DFT results

Task: estimate the RPBE result for W substituting for Al at the Σ5 (310)[001] symmetric tilt grain boundary in θ-CuAl2 (1.1 solute atoms per nm²) (remark: not checked against measurements; may include another fault beside the boundary).
Answer: E_seg at the most stable site vs. the same site type in bulk CuAl2 (negative if bound) -0.50 eV